{"compound": "amorphous HfO2 film on amorphous InGaZnO4", "system": "O atom (bonded to 2 Ga at 1.86 to 1.91 Å, 1 Zn at 1.93 Å and 1 In at 2.27 Å; 4.5 Å from the defect's centre; 4.8 Å into the amorphous InGaZnO4 from the interface) at an O vacancy with added 2 H (charge +2; 5.1 Å into the amorphous InGaZnO4 from the interface) in a stack", "method": "HSE06", "remark": "one small model of the interface; includes a wider rearrangement of the stack; the passivant doesn't stay bonded at the defect", "ground-state O partial charge from intrinsic atomic orbitals [e]": -0.92}